DFT results

MoF6 on the bare MgO(100) surface, intact molecule, surface coverage 0.71 nm^-2 by RPBE-D3//r²SCAN+rVV10 (remark: not checked against measurements; a bond of the surface opens) -> adsorption energy E_ads (negative = exothermic) -1.88 eV
N2 adsorbed on hydroxylated β-Ga2O3(010) with 5.8 terminal OH and 5.8 bridging OH per nm², intact molecule, surface coverage 0.73 nm^-2 by rev-vdW-DF2//r²SCAN+rVV10 (remark: not checked against measurements) -> adsorption energy E_ads (negative = exothermic) -0.15 eV
GaMe3 adsorbed on fluorinated α-Al2O3(0001), with 5.1 terminal F and 5.1 bridging F per nm², intact molecule, surface coverage 0.73 nm^-2 by rev-vdW-DF2//r²SCAN+rVV10 (remark: not checked against measurements; partly dissociated, with a bond stretched by over 18%; at best metastable, as a reacted form is lower in r2SCAN+rVV10; a bond of the surface opens) -> adsorption energy E_ads (negative = exothermic) -0.83 eV
SiH3(NMe2) adsorbed on α-cristobalite SiO2(101) with 4.9 OCH3 per nm², intact molecule, surface coverage 0.61 nm^-2 by rev-vdW-DF2//r²SCAN+rVV10 (remark: not checked against measurements; at best metastable, as a reacted form is lower in r2SCAN+rVV10) -> adsorption energy E_ads (negative = exothermic) -0.35 eV
SiH2(NHtBu)2 adsorbed on hydroxylated wurtzite ZnO(0001), with 5.6 bridging OH per nm², intact molecule, surface coverage 0.69 nm^-2 by RPBE-D3//r²SCAN+rVV10 (remark: not checked against measurements; the slab has an unscreened polarization field; a bond of the surface opens) -> adsorption energy E_ads (negative = exothermic) -2.46 eV
AlH3(N(CH3)3) adsorbed on Ru(0001) precovered with 5.9 Cl per nm², 1.02 nm² cell by rev-vdW-DF2 (remark: this method missed its lab check on clean surfaces) -> E_ads (negative if bound) -3.48 eV
CoCp(CO)2 adsorbed on Ge(100)-(2×1), with one OH and one H on each dimer, and every OH on the same side of the row, intact molecule, surface coverage 0.78 nm^-2 by HSE06-D3//r²SCAN+rVV10 (remark: not checked against measurements; at best metastable, as a reacted form is lower in r2SCAN+rVV10) -> adsorption energy E_ads (negative = exothermic) -0.62 eV
Hf(NEtMe)4 adsorbed on GaN(0001), with NH2 on three in four of the top Ga atoms and NH3 on the rest, intact molecule, surface coverage 0.95 nm^-2 by r²SCAN+rVV10 (remark: not checked against measurements; the slab has an unscreened polarization field) -> adsorption energy E_ads (negative = exothermic) -0.93 eV
RhCl3* on Cl-precovered Rh(111), 6.0 Cl nm⁻², 1.01 nm² surface supercell by rev-vdW-DF2 (remark: this method missed its lab check on clean surfaces; an adsorbed state may be short-lived) -> E_ads (negative if bound) -2.90 eV
ZrCl4 on AlN(0001) with F:top-Al = 3:4, intact molecule, surface coverage 1.00 nm^-2 by rev-vdW-DF2//r²SCAN+rVV10 (remark: not checked against measurements; the slab has an unscreened polarization field; a bond of the surface opens) -> adsorption energy E_ads (negative = exothermic) -2.85 eV
HCHO adsorbed on Mo(110) with a precoverage of 1.7 C6H6 nm⁻², 1.75 nm² surface supercell by RPBE//rev-vdW-DF2 (remark: the same calculation in rev-vdW-DF2 missed its lab check on clean surfaces) -> E_ads (negative if bound) -1.42 eV
SiHCl3* on bixbyite In2O3(111) fluorinated with 3.4 bridging F per nm², intact molecule, surface coverage 0.56 nm^-2 by RPBE-D3//r²SCAN+rVV10 (remark: not checked against measurements; at best metastable, as a reacted form is lower in r2SCAN+rVV10) -> adsorption energy E_ads (negative = exothermic) -0.34 eV
SiH2I2 adsorption on fluorinated rutile-phase TiO2(110) (5.2 F_t and 5.2 F_br per nm²), intact molecule, surface coverage 0.87 nm^-2 by HSE06-D3//r²SCAN+rVV10 (remark: not checked against measurements; the gap nearly closes, so it's sensitive to the cell and method; depends on the slab's thickness; the surface is metastable, as it has a lower form; at best metastable, as a reacted form is lower in r2SCAN+rVV10) -> adsorption energy E_ads (negative = exothermic) -0.67 eV
(CH3)2Si[N(CH3)2]2 adsorbed on clean Al(111), intact molecule, surface coverage 0.91 nm^-2 by r²SCAN+rVV10 (remark: this method missed its lab check) -> adsorption energy E_ads (negative = exothermic) -0.65 eV
SiH2I2 adsorbed on Si-terminated TaSi2(10-12) precovered with 7.9 CH3O per nm², 1.53 nm² cell by rev-vdW-DF2 (remark: this method missed its lab check on clean surfaces; the surface itself rearranges; the layer rearranges into a lower form than its reference; an adsorbed state may be short-lived; it may split as it lands; the layer has a lower arrangement that the search missed; the search may have missed a lower arrangement of the layer; may include a further rebuilding of the surface) -> E_ads (negative if bound) -0.39 eV
SiH3Cl adsorbed on Si-terminated NiSi2(111) precovered with 15.6 Si per nm², 1.15 nm² cell by rev-vdW-DF2 (remark: this method missed its lab check on clean surfaces) -> E_ads (negative if bound) -0.26 eV, coverage-induced change in adsorption energy from the clean surface (positive if weaker) 0.03 eV
Ir(C2H4)2(acac) adsorbed on Ir(111) precovered with 11.2 Al per nm², 1.61 nm² cell, acac: acetylacetonate by r²SCAN+rVV10//rev-vdW-DF2 (remark: the same calculation in rev-vdW-DF2 missed its lab check on clean surfaces; the surface itself rearranges; an adsorbed state may be short-lived; the search may have missed a lower arrangement of the layer) -> E_ads (negative if bound) -4.17 eV
HBr on clean β-Si3N4(10-10), intact molecule, surface coverage 0.76 nm^-2 by HSE06-D3//r²SCAN+rVV10 (remark: not checked against measurements; at best metastable, as a reacted form is lower in r2SCAN+rVV10) -> adsorption energy E_ads (negative = exothermic) -0.77 eV
pyridine adsorbed on bare rutile GeO2(110), coverage 0.93 per nm², intact by HSE06-D3//r²SCAN+rVV10 (remark: depends on the slab's thickness) -> adsorption energy E_ads (negative = exothermic) -1.95 eV
adsorbed MoCl5 on tetragonal MoSi2(112) (Si termination, 6.5 Cl/nm² preadsorbed), 1.24 nm² surface supercell by rev-vdW-DF2 (remark: this method missed its lab check on clean surfaces; the surface itself rearranges; the layer rearranges into a higher form than its reference, and a lower one may exist; an adsorbed state may be short-lived; may include a further rebuilding of the surface) -> E_ads (negative if bound) -1.19 eV
adsorbed SiH3CH3 on NiSi(111) (mixed Ni/Si termination, CO precoverage 8.6 nm⁻²), 1.16 nm² surface supercell by optB88-vdW//rev-vdW-DF2 (remark: the same calculation in rev-vdW-DF2 missed its lab check on clean surfaces; the surface itself rearranges) -> E_ads (negative if bound) -0.46 eV, coverage-induced change in adsorption energy from the clean surface (positive if weaker) -0.05 eV
atomic Cl on Co–Si-terminated CoSi(100) in the presence of 4.3 adsorbed PF3 per nm², 1.17 nm² surface supercell by optB88-vdW//rev-vdW-DF2 (remark: the same calculation in rev-vdW-DF2 missed its lab check on clean surfaces) -> E_ads (negative if bound) -3.41 eV, coverage-induced change in adsorption energy from the clean surface (positive if weaker) 0.00 eV
TaCp(CO)4 adsorbed on N-terminated ε-TaN(10-11) by rev-vdW-DF2 (remark: this method missed its lab check) -> E_ads (negative if bound) -3.77 eV, reaction energy to form it from solid tantalum and gaseous CH4, H2O and H2 9.21 eV
Ru(acac)2(CO)2 adsorbed on Al-terminated RuAl(100) precovered with 1.9 acac per nm², 1.61 nm² cell, acac: acetylacetonate by optB88-vdW//rev-vdW-DF2 (remark: the same calculation in rev-vdW-DF2 missed its lab check on clean surfaces; an adsorbed state may be short-lived) -> E_ads (negative if bound) -4.36 eV
CH3I adsorbed on Al/Cu-terminated η2-CuAl (001) (b < c < a axis convention) by r²SCAN+rVV10//rev-vdW-DF2 (remark: the same calculation in rev-vdW-DF2 missed its lab check) -> E_ads (negative if bound) -0.62 eV, E_form (ref. CH4(g), HI(g), H2(g)) 0.11 eV
adsorbed W(CH3)6 on tetragonal WSi2(112) (Si termination, 18.5 W/nm² preadsorbed), 1.24 nm² surface supercell by r²SCAN+rVV10//rev-vdW-DF2 (remark: the same calculation in rev-vdW-DF2 missed its lab check on clean surfaces; an adsorbed state may be short-lived; it may split as it lands; the layer is metastable) -> E_ads (negative if bound) -4.90 eV
H2O2* on bixbyite Y2O3(111) fluorinated with 3.1 bridging F per nm², intact molecule, surface coverage 0.52 nm^-2 by HSE06-D3//r²SCAN+rVV10 (remark: not checked against measurements; at best metastable, as a reacted form is lower in r2SCAN+rVV10) -> adsorption energy E_ads (negative = exothermic) -1.35 eV
CH3* on NbSi2(10-12) (Si-terminated) with 3.9 Cl per nm² pre-adsorbed, 1.53 nm² surface supercell by r²SCAN+rVV10//rev-vdW-DF2 (remark: the same calculation in rev-vdW-DF2 missed its lab check on clean surfaces) -> E_ads (negative if bound) -2.43 eV, coverage-induced change in adsorption energy from the clean surface (positive if weaker) 0.09 eV
SiH2Cl2 adsorbed on Ru/Si-terminated CsCl-type RuSi(110) precovered with 14.4 Si per nm², 0.97 nm² cell by r²SCAN+rVV10//rev-vdW-DF2 (remark: the same calculation in rev-vdW-DF2 missed its lab check on clean surfaces) -> E_ads (negative if bound) -0.38 eV
NH2 on the bare NiO(100) surface, intact molecule, surface coverage 0.73 nm^-2 by rev-vdW-DF2//r²SCAN+rVV10 (remark: not checked against measurements; no Hubbard U) -> adsorption energy E_ads (negative = exothermic) -1.84 eV
Al(CH3)2Br adsorbed on Al-terminated D023-ZrAl3(110) by RPBE//rev-vdW-DF2 (remark: the same calculation in rev-vdW-DF2 missed its lab check; some starts fell apart, so it may be short-lived) -> E_ads (negative if bound) -0.64 eV, reaction energy to form it from solid aluminum and gaseous HBr, CH4 and H2 -0.39 eV
atomic I adsorbed on Al-terminated Ni2Al3(10-11) by RPBE//rev-vdW-DF2 (remark: the same calculation in rev-vdW-DF2 missed its lab check) -> E_ads (negative if bound) -2.94 eV, formation energy w.r.t. HI(g) + H2(g) -1.91 eV